Computed values

SG4 run on RbKBaSnI6 (space group R3) (remark: doubtful: it includes the strain energy of another functional's geometry) finished: alloy formation enthalpy from the R3 parent compounds K2BaSnI6 and Rb2BaSnI6 = 1.152 meV per atom